Calculated properties

Compound; System; Method; Remark; Result
thermal ALD TiSi2 from TiCl4 + SiH2Cl2 (in that order) on Si/Ti-terminated C54-TiSi2(131), a < b < c convention; doses: 10 Pa for 2 s then 100 Pa for 10 s, with 5 s purges; a mean-field microkinetic model on RPBE//rev-vdW-DF2 (worse than guessing on published processes); "this model missed its lab check; some by-products' volatility is assumed; saturation is unsure, as dense layers rebuild the surface; no growth of TiSi2; that may be false, as this functional puts deposition too far uphill"; "net Si growth per cycle (100 °C) 0.00 atoms/nm²; net Ti growth per cycle (100 °C) 0.00 atoms/nm²; net Si growth per cycle (200 °C) 0.00 atoms/nm²; net Ti growth per cycle (200 °C) 0.00 atoms/nm²; net Si growth per cycle (300 °C) 0.00 atoms/nm²; net Ti growth per cycle (300 °C) 0.00 atoms/nm²"
thermal ALD of Ti5Si3 on Si/Ti-terminated Ti5Si3(0001) from TiCpCl3, then SiCl4, then H2; doses: 10 Pa for 2 s then 100 Pa for 10 s then 100 Pa for 10 s, with 5 s purges; a mean-field microkinetic model on optB88-vdW//rev-vdW-DF2 (worse than guessing on published processes); "this model missed its lab check; the model has no sink for the precursor's carbon, so any that stays limits growth; some by-products' volatility is assumed; etching, with solid TiC favoured; that may be false, as this functional puts deposition too far uphill"; "net Si growth per cycle (300 °C) -0.18 atoms/nm²; net Ti growth per cycle (300 °C) -0.30 atoms/nm²"
ZrCl4-then-SiH3Cl thermal ALD process for ZrSi2 on Si-terminated ZrSi2(021) (axes c < a < b); doses: 10 Pa for 2 s then 100 Pa for 10 s, with 5 s purges; a mean-field microkinetic model on RPBE//rev-vdW-DF2 (worse than guessing on published processes); "this model missed its lab check; some by-products' volatility is assumed; saturation is unsure, as dense layers rebuild the surface; no growth of ZrSi2; that may be false, as this functional puts deposition too far uphill"; "net Si growth per cycle (400 °C) 0.017 atoms/nm²; net Zr growth per cycle (400 °C) 0.00 atoms/nm²"
thermal TiSi ALD cycle Ti(C6H6)2/purge/SiH3CH3/purge on Si-terminated TiSi(210) (axes b < c < a); doses: 10 Pa for 2 s then 100 Pa for 10 s, with 5 s purges; a mean-field microkinetic model on r2SCAN+rVV10//rev-vdW-DF2 (worse than guessing on published processes); "this model missed its lab check; the model has no sink for the precursor's carbon, so any that stays limits growth; no growth of TiSi, with solid C favoured; that may be false, as this functional puts deposition too far uphill"; "net Si growth per cycle (100 °C) 0.00 atoms/nm²; net Ti growth per cycle (100 °C) 0.00 atoms/nm²"